DFT results

* low-density a-InGaZnO4 (ρ = 4.75 g/cm³), O atom (bonded to 1 Ga and 2 Zn; 3.72 Å from the defect) at interstitial H (charge +1; as a hydroxyl; nearest metals Ga at 2.4 Å, Ga at 2.6 Å, Zn at 2.7 Å, Zn at 2.9 Å and In at 3.2 Å): LAK on r2SCAN geometries (remark: such values missed their lab check; a learned potential made the glass) ¹⁷O C_Q 5.28 MHz
* amorphous Ga2O3 (a-Ga2O3), O atom (bonded to 4 Ga at 1.85 to 2.15 Å), melt-quench model no. 2, without defects: LAK on r2SCAN geometries (remark: such values missed their lab check; a learned potential made the glass) ¹⁷O C_Q -1.71 MHz
* non-crystalline In–Ga–Zn oxide with [In]:[Ga]:[Zn] = 1:3:6, O atom (bonded to 2 Ga and 1 Zn at 1.86 to 1.98 Å), melt-quench model no. 4, without defects: HSE06 on r2SCAN geometries (remark: such values missed their lab check; a learned potential made the glass) ¹⁷O C_Q 5.10 MHz
* non-crystalline In–Ga–Zn oxide with [In]:[Ga]:[Zn] = 5:1:3, O atom (bonded to 2 In, 1 Ga and 1 Zn; 2.96 Å from the defect) at an O vacancy (charge 0; the missing O was bonded to 1 Ga and 2 Zn; nearest metals Ga at 1.6 Å, Zn at 1.7 Å, Zn at 1.7 Å, Zn at 3.0 Å and Zn at 3.2 Å): HSE06 on r2SCAN geometries (remark: such values missed their lab check; a learned potential made the glass) ¹⁷O C_Q 1.91 MHz
* non-crystalline In–Ga–Zn oxide with [In]:[Ga]:[Zn] = 4:2:3, O atom (bonded to 2 In and 1 Zn; 2.98 Å from the defect) at interstitial H (charge -1; as a hydroxyl; nearest metals In at 2.3 Å, Zn at 2.5 Å, In at 2.6 Å, Zn at 2.8 Å and In at 2.9 Å): HSE06 on r2SCAN geometries (remark: such values missed their lab check; a learned potential made the glass; metals trap two of the electrons, and in HSE06 such forms are almost never as stable as charge +1; includes a lasting rearrangement of the glass) ¹⁷O C_Q 5.80 MHz
* non-crystalline In–Ga–Zn oxide with [In]:[Ga]:[Zn] = 1:1:4, O atom (bonded to 1 Ga and 3 Zn; 3.88 Å from the defect) at interstitial H (charge +1; as a hydroxyl; nearest metals Zn at 2.3 Å, Ga at 2.5 Å, Zn at 2.5 Å, In at 2.6 Å and Zn at 2.9 Å): r²SCAN (remark: such values missed their lab check; a learned potential made the glass; includes a lasting rearrangement of the glass) ¹⁷O C_Q -3.02 MHz, quadrupolar asymmetry parameter ηQ 0.64
* amorphous In-Zn oxide (In:Zn = 1:2), O atom (bonded to 5 Zn at 2.02 to 2.26 Å), defect-free, quenched sample 2: r²SCAN (remark: such values missed their lab check; a learned potential made the glass) ¹⁷O C_Q 1.98 MHz, quadrupolar asymmetry parameter ηQ 0.55
* a-InZnO (In:Zn = 1:5), O atom (bonded to 2 In and 2 Zn at 1.97 to 2.25 Å), melt-quench model no. 2, without defects: r²SCAN (remark: such values missed their lab check; a learned potential made the glass) ¹⁷O C_Q 1.62 MHz, quadrupolar asymmetry parameter ηQ 0.43
* a-GaZnO (Ga:Zn = 1:1), O atom (bonded to 2 Ga and 1 Zn at 1.84 to 2.02 Å), melt-quench model no. 2, without defects: HSE06 on r2SCAN geometries (remark: such values missed their lab check; a learned potential made the glass) ¹⁷O C_Q 5.53 MHz
* amorphous In-Ga-Zn oxide (In:Ga:Zn = 3:1:1), O atom (bonded to 4 In; 3.67 Å from the defect) at an O vacancy (charge 0; the missing O was bonded to 2 In and 2 Zn; nearest metals In at 1.8 Å, Zn at 2.0 Å, Zn at 2.1 Å, In at 2.4 Å and Zn at 3.2 Å): HSE06 on r2SCAN geometries (remark: such values missed their lab check; a learned potential made the glass) ¹⁷O C_Q -1.85 MHz
* a-InZnO (In:Zn = 2:1), O atom (bonded to 4 In at 2.07 to 2.30 Å), melt-quench model no. 1, without defects: r2SCAN with semicore states (remark: such values missed their lab check; a learned potential made the glass) ¹⁷O C_Q -1.64 MHz
* non-crystalline In–Ga–Zn oxide with [In]:[Ga]:[Zn] = 2:3:1, O atom (bonded to 1 In, 1 Ga and 2 Zn; 3.91 Å from the defect) at an O vacancy holding one H (charge +1; as H on metal; the missing O was bonded to 1 In and 2 Ga; nearest metals Ga at 2.0 Å, In at 2.0 Å, Ga at 2.4 Å, Ga at 3.5 Å and Zn at 3.5 Å): HSE06 on r2SCAN geometries (remark: such values missed their lab check; a learned potential made the glass) ¹⁷O C_Q 2.93 MHz
* non-crystalline In–Ga–Zn oxide with [In]:[Ga]:[Zn] = 1:1:2, O atom (bonded to 3 Ga; 3.35 Å from the defect) at an O vacancy holding one H (charge -1; as H on metal; the missing O was bonded to 1 In and 2 Zn; nearest metals Zn at 1.6 Å, Zn at 1.9 Å, In at 2.0 Å, Zn at 3.0 Å and Zn at 3.1 Å): LAK on r2SCAN geometries (remark: such values missed their lab check; a learned potential made the glass; it may ionize in a larger cell; metals trap two of the electrons, and in HSE06 such forms are almost never as stable as charge +1) ¹⁷O C_Q 5.02 MHz
* amorphous In-Zn oxide (In:Zn = 1:1), O atom (bonded to 2 In and 2 Zn at 1.97 to 2.25 Å), defect-free, quenched sample 1: r²SCAN (remark: such values missed their lab check; a learned potential made the glass) ¹⁷O C_Q 0.70 MHz, quadrupolar asymmetry parameter ηQ 0.10
* non-crystalline In–Ga–Zn oxide with [In]:[Ga]:[Zn] = 2:1:1, O atom (bonded to 1 In, 1 Ga and 1 Zn; 2.91 Å from the defect) at an O vacancy holding one H (charge -1; as H on metal; the missing O was bonded to 1 In and 2 Ga; nearest metals Ga at 1.9 Å, In at 2.0 Å, Ga at 2.7 Å, Zn at 3.1 Å and Zn at 3.3 Å): HSE06 on r2SCAN geometries (remark: such values missed their lab check; a learned potential made the glass; it may ionize in a larger cell; metals trap two of the electrons, and in HSE06 such forms are almost never as stable as charge +1) ¹⁷O C_Q 5.57 MHz
* amorphous In-Ga-Zn oxide (In:Ga:Zn = 3:1:2), O atom (bonded to 2 In, 1 Ga and 1 Zn; 3.11 Å from the defect) at an O vacancy (charge 0; the missing O was bonded to 3 In; nearest metals In at 1.8 Å, In at 1.8 Å, In at 2.1 Å, Ga at 3.6 Å and Zn at 3.7 Å): r²SCAN (remark: such values missed their lab check; a learned potential made the glass) ¹⁷O C_Q 3.88 MHz, quadrupolar asymmetry parameter ηQ 0.42
* amorphous In-Ga-Zn oxide (In:Ga:Zn = 1:2:1), O atom (bonded to 1 In, 1 Ga and 1 Zn; 3.29 Å from the defect) at an O vacancy holding one H (charge -1; as H on metal; the missing O was bonded to 1 In, 1 Ga and 1 Zn; nearest metals Ga at 1.7 Å, In at 2.1 Å, Zn at 2.5 Å, Ga at 2.9 Å and Ga at 3.1 Å): HSE06 on r2SCAN geometries (remark: such values missed their lab check; a learned potential made the glass; it may ionize in a larger cell; metals trap two of the electrons, and in HSE06 such forms are almost never as stable as charge +1) ¹⁷O C_Q 5.67 MHz
* a-InGaO (In:Ga = 1:2), O atom (bonded to 2 In and 1 Ga at 1.86 to 2.17 Å), melt-quench model no. 1, without defects: r²SCAN (remark: such values missed their lab check; a learned potential made the glass) ¹⁷O C_Q 4.88 MHz, quadrupolar asymmetry parameter ηQ 0.87
* non-crystalline In–Ga–Zn oxide with [In]:[Ga]:[Zn] = 2:1:3, O atom (bonded to 1 Ga and 2 Zn; 3.12 Å from the defect) at an O vacancy (charge 0; the missing O was bonded to 2 In, 1 Ga and 1 Zn; nearest metals In at 1.9 Å, In at 2.2 Å, Ga at 2.4 Å, Zn at 3.0 Å and Zn at 3.4 Å): HSE06 on r2SCAN geometries (remark: such values missed their lab check; a learned potential made the glass; includes a lasting rearrangement of the glass) ¹⁷O C_Q 3.10 MHz
* a-GaZnO (Ga:Zn = 1:5), O atom (bonded to 3 Zn; to 5 Zn without the defect; 3.90 Å from the defect) at interstitial H (charge +1; as a hydroxyl; nearest metals Zn at 2.3 Å, Zn at 2.4 Å, Zn at 2.5 Å, Zn at 2.7 Å and Zn at 3.0 Å): r²SCAN (remark: such values missed their lab check; a learned potential made the glass; the sign means little, as η is near 1) ¹⁷O C_Q 2.48 MHz, quadrupolar asymmetry parameter ηQ 0.95
* a-InGaO (In:Ga = 2:1), O atom (bonded to 2 In and 2 Ga; 3.70 Å from the defect) at interstitial H (charge -1; as H on metal; nearest metals In at 1.8 Å, In at 2.2 Å, Ga at 2.3 Å, In at 2.6 Å and Ga at 3.5 Å): HSE06 on r2SCAN geometries (remark: such values missed their lab check; a learned potential made the glass; usually not the lowest form at this charge) ¹⁷O C_Q 2.90 MHz
* a-GaZnO (Ga:Zn = 2:1), O atom (bonded to 2 Ga and 1 Zn; 1.61 Å from the defect) at interstitial H (charge -1; as a hydroxyl; nearest metals Ga at 2.4 Å, Ga at 2.4 Å, Ga at 2.5 Å, Ga at 2.5 Å and Ga at 2.6 Å): HSE06 on r2SCAN geometries (remark: such values missed their lab check; a learned potential made the glass; metals trap two of the electrons, and in HSE06 such forms are almost never as stable as charge +1) ¹⁷O C_Q 4.29 MHz